HSE06 on r2SCAN+rVV10 geometries gives Gd-doped polar orthorhombic HfO₂ (Pca2₁) with Gd on 6.25% of cation sites and charge-compensating vacancies on 1.56% of O sites (zero pressure, single Hf₃₀Gd₂O₆₃ SQS realization, uniform (no nucleation or domain walls) switching via Pbcm with through-plane O displacement past the cations) (remark: not checked against measurements) a ferroelectric switching barrier of 187.8 meV per formula unit. PBE0-D3(BJ) predicts that gaseous AsEt has an interatomic distance between the central arsenic atom and the carbon atom of the ligand of 1.969 Å, an IAO partial charge of the central As atom of 0.13 e and a Q_Bader of the central As of 0.26 e. r2SCAN with semicore states gives an O atom (bonded to 3 Ga at 1.84 to 2.04 Å) in non-crystalline Ga₂O₃ (quenched sample no. 1, free of defects) (remark: such values missed their lab check; a learned potential made the glass) a ¹⁷O C_Q of 6.32 MHz. r2SCAN+rVV10 gives a shorted SrRuO₃(001)/PbTiO₃(001)/SrRuO₃(001) MFM stack (tetragonal P4mm ferroelectric, RuO₂ electrode termination) (17 cation planes thick, ending in PbO, cubic perovskite SrRuO3 strained to fit the film, abrupt single-domain model, planes counted from the interface that the polarization points away from) (remark: not checked against measurements) a layer-resolved out-of-plane cation–anion polar shift (cation layer 7) of 0.33 Å, a layer-resolved out-of-plane cation–anion polar shift (cation layer 8) of 0.26 Å, a layer-resolved out-of-plane cation–anion polar shift (cation layer 9) of 0.33 Å, a layer-resolved out-of-plane cation–anion polar shift (cation layer 10) of 0.26 Å, a layer-resolved out-of-plane cation–anion polar shift (cation layer 11) of 0.33 Å and a layer-resolved out-of-plane cation–anion polar shift (cation layer 12) of 0.26 Å.